Simulation summary

| crystal | space group | case | method | remark | result |
|---|---|---|---|---|---|
| (101) surface of α-cristobalite SiO2 with a single-silanol density of 4.9 nm⁻² | - | Zr atom (bonded to 4 O, and to O of the surface) of intact adsorbed Zr(OiPr)4, adsorbate coverage of 0.61 per nm² | PBEsol ΔSCF on r2SCAN+rVV10 geometries | not checked against measurements; at best metastable, as a reacted form is lower; less sure for a transition metal in a compound | core-level Zr 3d5/2 binding-energy shift (relative to Zr bonded to 4 O in gaseous Zr(OiPr)4) -0.02 eV |
| monoclinic HfO2 | P21/c | vacancy of O next to interstitial H, on the O site with 3 Hf neighbours at a mean 2.08 Å, net spin 0 μB at charge +3 and 1 μB at charge +2 | HSE06 | one charge is never the lowest (negative U); the pair isn't bound at some charges; such energies were too low in their lab check | vertical emission energy for radiative electron capture at charge state +3 0.92 eV; vertical photoionization energy for electron emission from charge state +2 3.45 eV |